Computed values

Compound & Space group & System & Method & Result \\
\hline
CuCrF$_6$ & R$\bar{3}$, no. 148 & - & r2SCAN & net magnetic moment μ 0.1 μB/atom \\
Cs$_3$SrTlPb$_3$ & C2/m, no. 12 & - & HSE06 & calculated bandgap energy 0.8 eV \\
Ta2I7Br & Cm & - & r2SCAN & electronic part of the relative permittivity at the r²SCAN level 6.66 \\
Ca2MgSi2O7 & P21/c & - & G₀W₀@r2SCAN, before the exciton & calculated G0W0 band gap without excitonic effects 7.92 eV \\
LuGa & Cmcm & - & r2SCAN & bulk elastic modulus 79 GPa \\
K$_3$AgTe$_5$ & Amm2, no. 38 & - & r2SCAN+rVV10 & theoretical density 4.40 g/cc; cohesive energy E$_c$ 2.65 eV per atom; electronic density of states at the Fermi level N(E$_F$) 0.408 per eV per atom \\
ScCrN$_2$ & C2/m, no. 12 & - & r2SCAN+rVV10 & ΔH$_f$ -1.6 eV per atom \\
YCuAl & Cmcm, no. 63 & - & r2SCAN & bulk elastic modulus 88 GPa \\
α-CrF$_4$ & P4$_2$/mnm, no. 136 & - & r2SCAN+rVV10 & net magnetic moment μ 0.0 μB/atom \\
Pb$_2$S$_3$ & Pnma, no. 62 & compare: mixture & LDA & calculated LDA band gap 0.00 eV \\
NbBe & Pm$\bar{3}$m, no. 221 & spin-unpolarized & r2SCAN & mean atomic volume 13 A^3/atom \\
YHfO$_2$N & P1, no. 1 & - & r2SCAN & ΔH$_f$ -3.1 eV per atom \\
HSi$_3$O$_5$F & Pm, no. 6 & - & PBE & mean atomic volume 24 A^3/atom \\
P8S19 & P1 & - & r2SCAN+D4 & net magnetic moment μ 0.0 μB/atom \\
ZrP$_2$O$_7$ & R$\bar{3}$, no. 148 & - & r2SCAN+U & net magnetic moment μ 0.0 μB/atom \\
Li9Pd2O4F5 & Immm & - & r2SCAN+rVV10 & ΔH$_f$ -2.3 eV per atom \\